Calculated properties

Formula  Symmetry  Method  Mean imaginary dielectric constant ε₂ due to interband transitions at wavelengths of 800 to 2500 nm
Al8Si  I4/mmm  r2SCAN  64
Zr5Ge2As  I4/mcm  r2SCAN  31
NbSnBi  Fddd  r2SCAN  35
Sr₂RhZn₃Sn₄  P4̄m2  r2SCAN  30
YScNi₂Ga₂  P3̄m1  r2SCAN  29
NiCuZnAl  P4mm  r2SCAN  18
Y₂NiIrGa₄  Amm2  r2SCAN  29
Sc₄C₂Bi  R3̄m  r2SCAN  23
NbGeSb  P4/nmm  r2SCAN  14
VMo₃P₂  Immm  r2SCAN  40
Ca3Pd2Ge3  Cmcm  r2SCAN  25
AgSnGe₂Se₄  Fmm2  r2SCAN  16
Sr2FeTcO6  I4/m  r2SCAN+U  0.38
CaAg2Au8  C2/m  r2SCAN  47
Hf₂O  Pnnm  r2SCAN  23
Hf₃In₃Al₂  P6̄2m  r2SCAN  32